CsGaTe2 (Ama2)
functional: TPSS
remark: doubtful: it includes the strain energy of another functional's geometry
formation energy: -0.8 eV/atom